Calculated properties

1. additional N atom in a-W36Si14N50, in one cell, at the most stable site, with nearby atoms Si 1.69, Si 1.74, W 2.15, W 2.30 Å away: DFT (r2SCAN) (remark: a learned potential made the glass) lowest of the three N vibrational frequencies with host atoms fixed 430 cm-1, second-highest of the three vibrational frequencies of N in the frozen host 634 cm-1, frequency of the highest of three localized N vibrations with the host held fixed 977 cm-1
2. subsurface N interstitial in W(100), N coverage of 1.2 atoms/nm², most favorable site at most 2.15 Å beneath the surface: rev-vdW-DF2 lowest of the three vibrational frequencies of N (host atoms fixed) 403 cm-1, N vibrational frequency (second highest of three modes, frozen lattice) 412 cm-1, frequency ν of the stiffest of the three localized N modes with the host held fixed 783 cm-1